First-principles data

Within GGA-PBEsol, the coincidence interface of RuAl(110) with N-terminated TiN(111) (13:21 heterointerface supercell, azimuthal angle 11.3°, misfit strain of 1.7% and -1.2% accommodated in TiN) (remark: not checked against measurements; an idealized interface; its electronic or magnetic state is unsure) is found to have a work of cleaving inside the RuAl, leaving its interfacial layer attached of 4.76 J/m².
the coincidence interface of RuAl(110) with Si-terminated 3C-SiC(111) (13:20 heterointerface supercell, azimuthal angle 16.1°, misfit strain of 0.8% and -1.3% accommodated in SiC) was studied in RPBE (remark: not checked against measurements; an idealized interface), where its work of cleaving inside the RuAl, leaving its interfacial layer attached equals 3.53 J/m².
the coincidence interface of RuAl(110) with Ta-terminated WC-type TaN(0001) (6:10 heterointerface supercell, azimuthal angle 24.7°, misfit strain of 1.6% and -0.5% accommodated in TaN) was studied in GGA-PBEsol (remark: not checked against measurements; an idealized interface), where its work of cleaving inside the RuAl, leaving its interfacial layer attached equals 4.36 J/m².